With r²SCAN, we obtain for Y11Nb3O24 in P1 a distance between the nearest niobium and oxygen atoms of 1.91 Å and a distance between the nearest yttrium and oxygen atoms of 2.16 Å.

With HSE06 with spin–orbit coupling, we obtain for holes in Li2CdGeO4 in Pmn21 a maximum PF/τ at room temperature of 26 ×10¹⁰ W/(m K² s), a maximum PF/τ at 600 K of 38 ×10¹⁰ W/(m K² s) and a maximum PF/τ at 900 K of 37 ×10¹⁰ W/(m K² s).

Calculations on hexagonal Li₂Ca₂Si₂O₇ in P6₁22, hexagonal with r²SCAN yield a mass-specific isochoric heat capacity at 298 K of 0.849 J g⁻¹ K⁻¹.

Calculations on Sr3TiV2O9 in C2 with r²SCAN+U yield a Sr RMS displacement per axis at 0 K of 0.040 Å, a Ti RMS displacement per axis at 0 K of 0.037 Å, a V RMS displacement per axis at 0 K of 0.036 Å and an O RMS displacement per axis at 0 K of 0.059 Å.

With r²SCAN+rVV10 and r²SCAN, we obtain for orthorhombic silicon monosulfide (SiS) in Cmc2₁, orthorhombic an elastic tensor component C44 of 9.8 GPa, an elastic tensor component C55 of 16.9 GPa and an elastic tensor component C66 of 18.2 GPa.

With r²SCAN, we obtain for aluminogermanate sodalite Na₄Al₃Ge₃O₁₂Cl (remark: signs depend on the cell's orientation) a piezoelectric modulus e14 of 0.21 C m⁻².

Calculations on SbAsSe3 in Pnma with r²SCAN+rVV10 yield a volume per atom of 25.8 Å^3/atom.

With HSE06 with spin–orbit coupling, we obtain for electron carriers in monoclinic In₃SiF₇ in Cm, monoclinic a thermopower at room temperature for a doping level of 1e+18 cm⁻³ of -526 μV K⁻¹, a thermopower at room temperature for a doping level of 1e+19 cm⁻³ of -329 μV K⁻¹, a thermopower at room temperature for a doping level of 1e+20 cm⁻³ of -144 μV K⁻¹ and a thermopower at room temperature for a doping level of 1e+21 cm⁻³ of -35 μV K⁻¹.